| formula | system | method | remark | quadrupole coupling C_Q of ⁷¹Ga [MHz] | field-gradient asymmetry η |
|---|---|---|---|---|---|
| melt-quenched amorphous InGaZnO₄ (quench rate 3 K/ps) | Ga atom (bonded to 4 O at 1.83 to 1.89 Å), pristine, quenched model 2 | r2SCAN | such values missed their lab check; a learned potential made the glass | -6.1 | 0.55 |